{"compound": "surface reaction SiHCl3* → SiCl3* + H* on silicon-terminated Mo3Si(110) precovered with 3.0 CO/nm²", "system": "1.35 nm² cell", "method": "harmonic transition-state theory on RPBE//rev-vdW-DF2", "remark": "any barrier to entering the layer is left out; may be too fast, as any rise to the separated fragments isn't counted", "common logarithm of the reaction probability per surface collision from the gas phase at 300 °C, layer blocking not included": -8.7}
{"compound": "reaction Ir(MeCp)(chd)* → Ir(cyclo[C(CH2)CHCHCHCH])(chd)* + H* on Ir(111) precovered with 5.6 CO per nm²", "system": "1.61 nm² cell, chd: 1,3-cyclohexadiene", "method": "harmonic transition-state theory on RPBE//rev-vdW-DF2", "remark": "any barrier to entering the layer is left out; may be too fast, as any rise to the separated fragments isn't counted", "common logarithm of the reaction probability per surface collision from the gas phase at 300 °C, layer blocking not included": -21.0}
{"compound": "(CH3)3CNH2(ads) → CH3C(CH2)(CH3)NH2(ads) + H(ads) on Ru(0001) with 1.3 nm⁻² of preadsorbed 1,5-cyclooctadiene", "system": "1.59 nm² cell, cod: 1,5-cyclooctadiene", "method": "harmonic transition-state theory on optB88-vdW//rev-vdW-DF2", "remark": "the same calculation in rev-vdW-DF2 missed its lab check on clean surfaces' barriers; any barrier to entering the layer is left out; may be too fast, as any rise to the separated fragments isn't counted", "common logarithm of the reaction probability per surface collision from the gas phase at 300 °C, layer blocking not included": -0.3}
{"compound": "loss of one H atom from adsorbed SiH(CH3)3 to the Mo(110) surface, leaving Si(CH3)3* and H*, at a fluorine precoverage of 10.7 atoms per nm²", "system": "1.12 nm² cell", "method": "harmonic transition-state theory on RPBE//rev-vdW-DF2", "remark": "the layer has a lower arrangement that the search missed; the layer rearranges into a higher form than its reference, and a lower one may exist; any barrier to entering the layer is left out; may be too fast, as any rise to the separated fragments isn't counted", "common logarithm of the reaction probability per surface collision from the gas phase at 300 °C, layer blocking not included": -5.8}
{"compound": "Rh(acac)3* -> Rh(acac)2* + acac* on Rh(111), acac precoverage 0.6 per nm²", "system": "1.57 nm² cell, acac: acetylacetonate", "method": "harmonic transition-state theory on optB88-vdW//rev-vdW-DF2", "remark": "the same calculation in rev-vdW-DF2 missed its lab check on clean surfaces' barriers; any barrier to entering the layer is left out; an earlier saddle may be higher; may be too fast, as any rise to the separated fragments isn't counted", "common logarithm of the reaction probability per surface collision from the gas phase at 300 °C, layer blocking not included": -0.1}